Computed values

Task: estimate the DFT (r2SCAN) result for Cs3Ga2F9 (P63/mmc) (at 300 K).
Answer: frequency below which heat is carried in 100 nm grains (50%) 39 cm-1 and frequency below which heat is carried in 100 nm grains (90%) 257 cm-1

Q: What does DFT (r2SCAN) give for cubic SrF2 (Fm-3m)?
A: The rms displacement along one axis (F, 0 K) is 6.3 pm, the rms displacement along one axis (F, 300 K) is 10.0 pm, the rms displacement along one axis (Sr, 0 K) is 3.9 pm and the rms displacement along one axis (Sr, 300 K) is 8.2 pm.

Task: estimate the DFT (r2SCAN) result for BiPtAlO6 (P-31c).
Answer: mean phonon frequency 394 cm-1, Debye temperature of the mean phonon frequency 756 K, widest phonon gap 69 cm-1, zero point energy 73.3 meV/atom and isochoric specific heat at 298 K 0.310 J/(g K)

Task: estimate the DFT (r2SCAN) result for Y4Zr3O12 (P1) (at 300 K).
Answer: lattice thermal conductivity (a) 3.5 W/(m K), lattice thermal conductivity (b) 2.9 W/(m K) and lattice thermal conductivity (c) 3.0 W/(m K)

Q: What does r2SCAN+rVV10 give for Cu2GaAlTe4 (I-42m)?
A: The mean phonon frequency (Cu) is 131 cm-1, the mean phonon frequency (Ga) is 160 cm-1, the mean phonon frequency (Al) is 277 cm-1 and the mean phonon frequency (Te) is 119 cm-1.

Q: What does DFT (r2SCAN) give for AgBS2 (P21)?
A: The elastic constant (C46) is -1.7 GPa.

Q: What does HSE06 + spin-orbit coupling give for ZrTe5 (Cmcm)?
A: The undoped carriers of each sign (300 K) is 1.1e+18 per cm³, the undoped carriers of each sign (600 K) is 1e+19 per cm³ and the undoped carriers of each sign (900 K) is 3.4e+19 per cm³.

Q: What does r2SCAN + spin-orbit coupling give for holes in Ba3MgTa2O9 (P-3m1)?
A: The Seebeck coefficient at 300 K (doping 1e+18 per cm³) is 745 μV/K, the Seebeck coefficient at 300 K (doping 1e+19 per cm³) is 547 μV/K, the Seebeck coefficient at 300 K (doping 1e+20 per cm³) is 350 μV/K and the Seebeck coefficient at 300 K (doping 1e+21 per cm³) is 163 μV/K.

Q: What does r2SCAN+rVV10 and r2SCAN give for AgAlGeSe4 (I-4) (remark: signs depend on the cell's orientation)?
A: The piezoelectric strain coefficient (d14) is 5.3 pC/N, the piezoelectric strain coefficient (d15) is -1.5 pC/N, the piezoelectric strain coefficient (d31) is -0.1 pC/N and the piezoelectric strain coefficient (d36) is 4.2 pC/N.

Task: estimate the DFT (r2SCAN) result for CsK(ClO4)2 (R-3m).
Answer: electronic permittivity 2.18, refractive index 1.48, birefringence 0.006, reflectance below the gap 0.037, electronic polarisability 13.9 Å³ per formula unit and highest polar longitudinal frequency 1178 cm-1

Task: estimate the DFT (r2SCAN) result for NH4B3O5 (C2/c).
Answer: rms displacement along one axis at 0 K (N) 0.072 Å, rms displacement along one axis at 0 K (H) 0.145 Å, rms displacement along one axis at 0 K (B) 0.051 Å and rms displacement along one axis at 0 K (O) 0.054 Å

Experiment gives Cu(IO3)2 (P21) a refractive index of 1.88 (α, single crystal, at 589 nm, least principal value).
Task: estimate the hybrid DFT (HSE06) result for α-Cu(IO3)2.
Answer: electronic permittivity 3.91, refractive index 1.98, birefringence 0.197, reflectance below the gap 0.108 and electronic polarisability 15.5 Å³ per formula unit

Task: estimate the DFT (r2SCAN) result for TcBe22 (Fd-3m).
Answer: highest mode slope 7.5 cm-1/GPa, highest mode Gruneisen parameter 1.11, least Gruneisen parameter of modes from 50 cm-1 -0.04 and bulk modulus 137 GPa

Task: estimate the DFT (r2SCAN) result for KLiS (P4/nmm).
Answer: highest phonon frequency 438 cm-1, highest longitudinal phonon frequency at gamma 438 cm-1, mean phonon frequency 211 cm-1, Debye temperature of the mean phonon frequency 404 K, widest phonon gap 33 cm-1 and zero point energy 39.2 meV/atom

Q: What does DFT (r2SCAN) give for LaAsO3 (P21/c)?
A: The rms displacement at 298 K (O, a) is 0.110 Å, the rms displacement at 298 K (O, b) is 0.096 Å and the rms displacement at 298 K (O, c) is 0.099 Å.

Q: What does r2SCAN + spin-orbit coupling give for Sb2OSeS (C2/m) (remark: The undoped crystal's own electrons and holes change the coefficient by 10 μV/K or more up to 10¹⁸ per cm³ at 900 K, and the second set's often at heavier doping and lower temperature too. Those values hang on the gap, and on giving electrons and holes the same relaxation time. r2SCAN usually makes a gap too narrow. HSE06 gives these bands a gap of 1.57 eV)?
A: The undoped Seebeck coefficient with scattering by density of states (600 K) is -954 μV/K and the undoped Seebeck coefficient with scattering by density of states (900 K) is -678 μV/K.

Task: estimate the r2SCAN+U result for CaAgCrF6 (P-31c) (remark: has imaginary modes).
Answer: most imaginary phonon frequency -17 cm-1, highest phonon frequency 586 cm-1 and highest longitudinal phonon frequency at gamma 586 cm-1

Q: What does DFT (r2SCAN) give for LaBi3Ti3O12 (Pc)?
A: The elastic constant (C46) is -0.8 GPa.

Task: estimate the r2SCAN+rVV10 result for KCaBr3 (Pnma) (at 300 K).
Answer: frequency below which heat is carried in 100 nm grains (50%) 50 cm-1 and frequency below which heat is carried in 100 nm grains (90%) 139 cm-1

Q: What does DFT (r2SCAN) give for Gd3NiAlS7 (P63) (at 300 K)?
A: The lattice thermal conductivity (a) is 1.5 W/(m K), the lattice thermal conductivity (b) is 1.5 W/(m K) and the lattice thermal conductivity (c) is 2.6 W/(m K).

Task: estimate the r2SCAN+U result for Li2Ni3AsO8 (R-3).
Answer: vibrational free energy (50 K) 80 meV/atom, vibrational free energy (100 K) 79 meV/atom, vibrational free energy (200 K) 75 meV/atom, vibrational free energy (298 K) 64 meV/atom, vibrational free energy (600 K) -2 meV/atom and vibrational free energy (1000 K) -144 meV/atom

Q: What does r2SCAN+rVV10 give for ScPSe4 (C2/m)?
A: The mean on site force constant (Sc) is 130 N/m, the mean on site force constant (P) is 271 N/m and the mean on site force constant (Se) is 124 N/m.

Task: estimate the DFT (r2SCAN) result for layered perovskite NaLaTiO4.
Answer: vibrational free energy (50 K) 57 meV/atom, vibrational free energy (100 K) 55 meV/atom, vibrational free energy (200 K) 44 meV/atom, vibrational free energy (298 K) 23 meV/atom, vibrational free energy (600 K) -76 meV/atom and vibrational free energy (1000 K) -264 meV/atom

Task: estimate the DFT (r2SCAN) result for HgF2 (Fm-3m).
Answer: highest polar longitudinal frequency 339 cm-1

Q: What does r2SCAN + spin-orbit coupling give for CB electrons in SrHfGeO5 (C2/c)?
A: The Seebeck coefficient at 900 K (doping 1e+18 per cm³) is -537 μV/K, the Seebeck coefficient at 900 K (doping 1e+19 per cm³) is -341 μV/K and the Seebeck coefficient at 900 K (doping 1e+20 per cm³) is -159 μV/K.

Q: What does HSE06 + spin-orbit coupling give for trigonal Se (P3121)?
A: The undoped Seebeck coefficient with scattering by density of states (900 K) is -736 μV/K.

Q: What does r2SCAN+U give for Mg2FeSbO6 (R3) (at 300 K)?
A: The median free path (heat carriers) is 69 nm, the median speed (heat carriers) is 4.1 km/s and the median lifetime (heat carriers) is 14 ps.

Q: What does HSE06 + spin-orbit coupling give for HgZnTe2 (I-42d)?
A: The undoped Seebeck coefficient (600 K) is -468 μV/K and the undoped Seebeck coefficient (900 K) is -303 μV/K.

Q: What does DFT (r2SCAN) give for Zn3Al2S6 (R3)?
A: The rms displacement at 298 K (Zn, c) is 0.111 Å, the rms displacement at 298 K (Zn, perpendicular to c) is 0.106 Å, the rms displacement at 298 K (Al, c) is 0.093 Å, the rms displacement at 298 K (Al, perpendicular to c) is 0.096 Å, the rms displacement at 298 K (S, c) is 0.097 Å and the rms displacement at 298 K (S, perpendicular to c) is 0.098 Å.

Q: What does r2SCAN + spin-orbit coupling give for valence-band holes in Ga2SnTe (I-42d) (remark: The undoped crystal's own electrons and holes change the coefficient by 10 μV/K or more up to 10¹⁹ per cm³ at 600 K and up to 10¹⁹ at 900 K, and the second set's often at heavier doping and lower temperature too. Those values, of which some even have their sign reversed, hang on the gap, and on giving electrons and holes the same relaxation time. r2SCAN usually makes a gap too narrow. HSE06 gives these bands a gap of 0.56 eV)?
A: The Seebeck coefficient at 600 K (doping 1e+18 per cm³) is 55 μV/K, the Seebeck coefficient at 600 K (doping 1e+19 per cm³) is 308 μV/K, the Seebeck coefficient at 600 K (doping 1e+20 per cm³) is 154 μV/K and the Seebeck coefficient at 600 K (doping 1e+21 per cm³) is 66 μV/K.

Task: estimate the r2SCAN + spin-orbit coupling result for valence-band holes in Li2BaMg(PO4)2 (P-3).
Answer: highest power factor over relaxation time (300 K) 19 ×10¹⁰ W/(m K² s), highest power factor over relaxation time (600 K) 25 ×10¹⁰ W/(m K² s) and highest power factor over relaxation time (900 K) 24 ×10¹⁰ W/(m K² s)

Task: estimate the r2SCAN+U result for K2NiF4-type K2FeF4.
Answer: rms displacement along one axis at 0 K (K) 0.064 Å, rms displacement along one axis at 0 K (Fe) 0.043 Å and rms displacement along one axis at 0 K (F) 0.076 Å